## rhombohedral Sc8PSe3S4 (R-3m)
r2SCAN meta-GGA results
atomic volume: 18.8 Å³/atom

## tetragonal Fe4CoSiB2 (I4/mcm)
r2SCAN meta-GGA results
atomic volume: 9.7 Å³/atom

## orthorhombic Y2Ni2SiC (Immm)
r2SCAN meta-GGA results
atomic volume: 16.6 Å³/atom

## tetragonal BaPt2Se3 (P41212)
r²SCAN+rVV10 results
atomic volume: 26.7 Å³/atom

## tetragonal Zn3Al12Ge (P4/mmm)
r2SCAN meta-GGA results
atomic volume: 15.8 Å³/atom

## monoclinic LiCuPuS3 (P21/m)
r2SCAN meta-GGA results
atomic volume: 18.9 Å³/atom

## orthorhombic Sr3CaMg3 (Cmmm)
r2SCAN meta-GGA results
atomic volume: 39.5 Å³/atom

## monoclinic VOF2 (C2)
r²SCAN+U results
atomic volume: 12.5 Å³/atom

## orthorhombic Au5Zn (Cmmm)
r2SCAN meta-GGA results
atomic volume: 17.0 Å³/atom

## triclinic C24H24MnN2O8 (P-1)
r²SCAN+rVV10 results
atomic volume: 8.7 Å³/atom

## hexagonal Y6MoSb2 (P-62m)
r²SCAN+rVV10 results
atomic volume: 27.8 Å³/atom

## tetragonal Ca2CuO2F2 (I4/mmm)
r2SCAN meta-GGA results
atomic volume: 12.4 Å³/atom

## monoclinic Ba3In3Al (C2/m)
r2SCAN meta-GGA results
atomic volume: 36.8 Å³/atom

## orthorhombic Y3RhIr2In2Ge (Amm2)
r2SCAN meta-GGA results
atomic volume: 20.4 Å³/atom

## Sr2ZnSi (Amm2)
r2SCAN meta-GGA results
atomic volume: 29.7 Å³/atom

## monoclinic Pt5B2 (C2/c)
r2SCAN meta-GGA results
atomic volume: 13.0 Å³/atom

## cubic Cs6O(AsO4)Br (F-43m)
r²SCAN+rVV10 results
atomic volume: 29.9 Å³/atom

## monoclinic Sc2Rh2Ga3Ge (Cm)
r2SCAN meta-GGA results
atomic volume: 16.4 Å³/atom

## orthorhombic CaCo5Si3 (Cmcm)
r2SCAN meta-GGA results
atomic volume: 13.7 Å³/atom

## tetragonal Cs2NaMnF6 (I4/mmm)
r²SCAN+U results
atomic volume: 16.6 Å³/atom

## rhombohedral CaY2Au4Zn (R-3m)
r2SCAN meta-GGA results
atomic volume: 21.3 Å³/atom

## monoclinic Hf4Co2In4Sn (P2/m)
r2SCAN meta-GGA results
atomic volume: 19.9 Å³/atom

## orthorhombic AuV2O6 (Ibam)
r²SCAN+U results
atomic volume: 14.8 Å³/atom

## La3ScSb2 (Immm)
r²SCAN+rVV10 results
atomic volume: 30.8 Å³/atom